Computed values

* Sr2TiNbO6 (P4/mmm, No. 123): PBE volume per atom 13 Å³ per atom
* Al2Ga4P3As3 (P1, No. 1): r²SCAN+D3(BJ)-ATM (remark: doubtful) effective mass of electrons 0.37 m_e
* NaLaTi2O6 (P4/mmm, No. 123): MACE-MPA-0 (machine-learned potential) c44 86.47 GPa, Hill-averaged Poisson ratio 0.284, longitudinal sound velocity vl (polycrystalline) 8.029 km/s, S-wave velocity of the polycrystalline material 4.411 km/s, θD^el 640.1 K
* BaAl2SnO6 (R32, No. 155), under an applied pressure of 4.5 GPa: PBE (remark: doubtful) directionally averaged hole effective mass (harmonic mean) 1.180 m_e